We ran PET-OMat-S (machine-learned potential) on TiNi3Al8 (C222) (remark: without LO-TO splitting) and found that its maximum zone-center phonon frequency (no LO-TO splitting) is 444 1/cm.
We ran LDA on Ge2InGaSe5 (P3m1) and found that its formation energy from the elements is -0.4 eV per atom.
When IrPt2PdSi4 (Pm) is calculated with r²SCAN, the smallest first-neighbour distance of palladium is 2.413 Å and the maximum first-shell bond length around palladium is 2.936 Å.
We ran SevenNet-l3i5 (machine-learned potential) on TiV2NbO8 (Pmmm) and found that its lowest zone-center optical phonon frequency (negative if imaginary) is -142.0 1/cm.
When PbSi5N8 (Pm) is calculated with HSE06@PBE, the calculated VBM–CBM gap is 2.9 eV.
When In2SbP (P4mm) is calculated with LDA, the atomic volume is 24 Å³ per atom.
When TaVSe5 (C2/m) is calculated with PBE, the density ρ is 4.594 g/cc, the mean NN distance is 2.378 Å, the cell length a is 9.853 Å, the b-axis length is 8.415 Å, the c is 10.99 Å and the conventional-cell β is 96.17 degrees.
When PbS2O5 (P21/c) (+2% biaxial strain in the (001) plane) is calculated with TPSS (remark: doubtful), the electron effective mass is 1.54 m_0.
We ran SevenNet-0 (machine-learned potential) on YAlN2 (P3m1) and found that its lowest zone-center optical phonon frequency (negative if imaginary) is 152.6 1/cm.
We ran PBEsol on BiCu (P63/mmc) (remark: without LO-TO splitting) and found that its maximum zone-center phonon frequency (no LO-TO splitting) is 220 1/cm.
When ordered Ga0.5Al0.5Sb0.75As0.25 (Fmm2) is calculated with PET-OMat-S (machine-learned potential), the atomic volume is 28 Å³ per atom.
We ran r²SCAN on W2NbC3 (P-3m1) (remark: doubtful: it includes the strain energy of another functional's geometry) and found that its formation energy from the elements is -0.1 eV per atom.
When ordered Sn0.5Ge2.5V2 (I-4) is calculated with PET-OMAD-S (machine-learned potential), the atomic volume is 18 Å³ per atom.
When a sheet of Ga2SeTe2 (on the lattice of Sc2SeTe2) is calculated with LDA (remark: without LO-TO splitting), the maximum zone-center phonon frequency (no LO-TO splitting) is 181 1/cm.
When HfTaC2 (Cm) (-2% biaxial strain in the (001) plane) is calculated with r²SCAN (remark: doubtful), the strain energy is 21.17 meV/atom.
When Zr3S4 (Cmmm) (-1.5% biaxial strain in the (100) plane) is calculated with PBE, the DOS within ~0.2 eV of EF is 0.486 states/eV per atom and the mean in-plane normal stress in the tension-positive convention is -2.519 GPa.